Calculated properties

At the HISS level, a (10-11)-oriented rhombohedral Ta₅Nb₂Ni₆ surface [R-3m, rhombohedral] (12.5-Å-thick slab) shows a computed energy band gap of 0.00 eV.

At the rev-vdW-DF2 level, a (001)-oriented slab of Pb₈Te (~10 Å thick, outermost Pb replaced by Sn) shows a computed energy band gap of 0.00 eV.

According to HISS, a (1 0 0)-oriented tetragonal Co₄Zn surface [I4/m, tetragonal] (8.3-Å-thick slab) has a computed energy band gap of 0.00 eV.

At the HSE06 level, a (1 1 0)-oriented tetragonal Fe₄PtPd₂Ni₃ surface [P4mm, tetragonal] (7.4-Å-thick slab) shows a computed energy band gap of 0.00 eV.

According to PBEsol+DMFT, a 2D sheet of triclinic AuCoF₆ [P-1, triclinic] (1-layer) has a computed energy band gap of 1.60 eV.

According to HSE06, triclinic Ba₄NiPt₇P₁₂ [P-1, triclinic] (remark: doubtful: the k-points may have missed a band edge, or a crossing of bands) has a computed energy band gap of 0.48 eV.

According to vdW-DF-cx, a (0 0 1)-oriented monoclinic Mn₂Fe surface [C2/c, monoclinic] (9.8-Å-thick slab) has a computed energy band gap of 0.00 eV.

At the HSE06 level, a (11-20)-oriented trigonal Li₂Nb₂Se₃S surface [P3m1, trigonal] (6.9-Å-thick slab) shows a computed energy band gap of 0.16 eV.

According to HSE06, a 2D sheet of γ-palladium(II) chloride (number of layers: 2) has a computed energy band gap of 2.25 eV.

At the HSEsol level, a 2D sheet of orthorhombic InGaSe₃ [Cmc2₁, orthorhombic] (1-layer) shows a computed energy band gap of 2.11 eV.

According to PBEsol, a (10-11)-oriented rhombohedral V₄Cr surface [R-3m, rhombohedral] (13.8-Å-thick slab) has a computed energy band gap of 0.00 eV.

According to PBEsol, a (11-20)-oriented rhombohedral Cd₄HgS₄Se surface [R3m, rhombohedral] (6.2-Å-thick slab) has a computed energy band gap of 1.47 eV.

According to HSE06, a (1 1 0)-oriented tetragonal Fe₃Co₂Ni surface [P4mm, tetragonal] (3.5-Å-thick slab) has a computed energy band gap of 0.00 eV.

At the HSE06 level, a (1 0 0)-oriented orthorhombic ScTiIr surface [Pnma, orthorhombic] (9.7-Å-thick slab) shows a computed energy band gap of 0.00 eV.

At the vdW-DF-C09 level, a sheet of MgPb2I6 [C2/m] (1 layer) shows a computed energy band gap of 2.66 eV.

At the MGGAC level, a (11-20)-oriented trigonal CsGaBiH surface [P3m1, trigonal] (13.6-Å-thick slab) shows a computed energy band gap of 1.70 eV.